DFT results

Q: What does GGA-PBEsol give for W occupying Si sites at the (011) twin plane in C54 TiSi2 (solute loading 0.88 atoms nm⁻², a the shortest axis, c the longest) (remark: not checked against measurements)?
A: The segregation energy relative to the equivalent site in bulk TiSi2 (negative if bound), most stable site is -0.31 eV.